{"formula": "rhombohedral LaAlO3", "sg": "R-3c, rhombohedral", "case": "Ni-on-Al substitution (Ni_Al), in its lowest form at each charge", "xc": "HSE06", "remark": "rough, as the host's stress is far from linear; the supercell may bias an open shell's anisotropy; not checked against measurements", "dE_f/dε for biaxial strain in the (001) plane, tension positive, q = 0 [meV/%]": -48, "minimum ∂E_form/∂ε over orientations, uniaxial tension along [100] with lateral relaxation, charge state 0 [meV/%]": -25, "rate of change of the formation energy with uniaxial-stress tensile strain along [100], q = 0, highest value over orientations [meV/%]": 6}